Computed values

formula; symmetry; case; functional; remark; result; measured
CdInPSe; R3m; -4.5% strain applied along the [0001] axis; HSE06; -; theoretical smallest direct gap 1.169 eV; -
Sn3HfO8; Immm; -; HSE06; -; theoretical smallest direct gap 3.551 eV; -
K3AgZn2Se4; Cm; -; HSE06; -; theoretical smallest direct gap 2.355 eV; -
CsH; P63/mmc; -; HSE06; -; theoretical smallest direct gap 3.080 eV; CsH (Fm-3m): band gap 4.4 eV (at zero pressure)
rock-salt calcium oxide; Fm-3m; -; LMBJ; -; theoretical smallest direct gap 5.755 eV; smallest direct gap 6.88 eV (NaCl type, single crystal, 2 K, direct gap at X point)
ordered PtS0.5Se0.5; P-4m2; -; HSE06; -; theoretical smallest direct gap 1.424 eV; -
WSTe; R3m; (0001) in-plane biaxial strain of -1%; DD-RSH-CAM; -; theoretical smallest direct gap 1.965 eV; -
CuIn3Sb2Te2; P-4m2; -; HSE06; -; theoretical smallest direct gap 0.541 eV; -
Hg2Zn3Se4Te; R3m; (0001) in-plane biaxial strain of -0.5%; HSE06; -; "theoretical smallest direct gap 0.637 eV; energy relative to the unstrained cell 0.419 meV/atom; mean in-plane stress, positive in tension -0.500 GPa"; -
Ag4Au2TaNbS8; P-4m2; -; PBEsol; -; theoretical smallest direct gap 1.562 eV; -
Al7N2P4As; R3m; -; HSE06; -; theoretical smallest direct gap 0.451 eV; -
Cu2ZnSnSe3Te; Cm; -2.4% biaxial strain in the (001) plane; HSEsol+SOC; doubtful; theoretical smallest direct gap 0.361 eV; -